Simulation summary

orthorhombic NiLiSbO4 (Imma, #74), temperature: 300, grain: 20, mass of: Li, mass: 1.0 by Boltzmann equation in r2SCAN+U, with Li's mass set to 1 → r2SCAN+U BTE mode-averaged phonon linewidth normalized by frequency at 300 K with mass substitution on one element 0.94 %, off-diagonal fraction of the phonon thermal conductivity at 300 K in an r2SCAN+U BTE calculation with the mass of one atomic species changed 1.12 %, proportion of heat-carrying phonon scattering caused by 4-phonon interactions at 300 K (Peierls-Boltzmann equation, r2SCAN with a Hubbard U correction, one element assigned a different mass) 2.5 %, phonon mean free path at 50% cumulative lattice thermal conductivity at 300 K (BTE, r2SCAN+U, one element's mass changed) 103.5 nm
ZnMnFe4O8 (F-43m), temperature: 300, grain: 50, mass of: Zn, mass: 209.0 by Boltzmann equation in r2SCAN+U, with Zn's mass set to 209 → r2SCAN+U BTE mode-averaged phonon linewidth normalized by frequency at 300 K with mass substitution on one element 1.93 %, off-diagonal fraction of the phonon thermal conductivity at 300 K in an r2SCAN+U BTE calculation with the mass of one atomic species changed 4.25 %, proportion of heat-carrying phonon scattering caused by 4-phonon interactions at 300 K (Peierls-Boltzmann equation, r2SCAN with a Hubbard U correction, one element assigned a different mass) 4.4 %, phonon mean free path at 50% cumulative lattice thermal conductivity at 300 K (BTE, r2SCAN+U, one element's mass changed) 172.9 nm
Ca2Mn3O8 (C2/m), temperature: 300, mass of: Ca, mass: 160.0 by Boltzmann equation in r2SCAN+U, with Ca's mass set to 160 → r2SCAN+U BTE mode-averaged phonon linewidth normalized by frequency at 300 K with mass substitution on one element 0.90 %, off-diagonal fraction of the phonon thermal conductivity at 300 K in an r2SCAN+U BTE calculation with the mass of one atomic species changed 2.00 %, proportion of heat-carrying phonon scattering caused by 4-phonon interactions at 300 K (Peierls-Boltzmann equation, r2SCAN with a Hubbard U correction, one element assigned a different mass) 3.0 %, phonon mean free path at 50% cumulative lattice thermal conductivity at 300 K (BTE, r2SCAN+U, one element's mass changed) 83.1 nm
monoclinic Ba2CuAs2O8 (C2/m, #12), temperature: 300, mass of: Ba, mass: 87.6 by Boltzmann equation in r2SCAN+U, with Ba's mass set to 87.6 → r2SCAN+U BTE mode-averaged phonon linewidth normalized by frequency at 300 K with mass substitution on one element 3.00 %, off-diagonal fraction of the phonon thermal conductivity at 300 K in an r2SCAN+U BTE calculation with the mass of one atomic species changed 10.00 %, proportion of heat-carrying phonon scattering caused by 4-phonon interactions at 300 K (Peierls-Boltzmann equation, r2SCAN with a Hubbard U correction, one element assigned a different mass) 20.0 %, phonon mean free path at 50% cumulative lattice thermal conductivity at 300 K (BTE, r2SCAN+U, one element's mass changed) 13.2 nm